{"compound": "InZnPTe", "space_group": "R3m, no. 160", "method": "GGA-PBEsol", "theoretical electronic band gap [eV]": 0.48}
{"compound": "SnPb3Te4", "space_group": "C2/m, no. 12", "system": "-1% (001) biaxial strain", "method": "GGA-PBEsol", "theoretical electronic band gap [eV]": 0.20}